Computed values

Calculations on Ag<sub>7</sub>CmV<sub>7</sub>MoO<sub>8</sub>F<sub>32</sub> (space group #1) with r2SCAN (remark: the magnetic order is undecided) yield a max. atomic moment of 6.36 μ_B, a μ_0M_s of 0.16 T and an energy advantage of parallel spin alignment over the best alternative arrangement of 0.0 meV per magnetic atom.
Calculations on Bi12 Ca16 Nb1 S20 Sc15 (space group #160) with r2SCAN+rVV10 (remark: the magnetic order is undecided) yield a max. atomic moment of 1.54 μ_B, a μ_0M_s of 0.02 T and an unsigned degree of spin polarisation at E<sub>F</sub> of 14 %.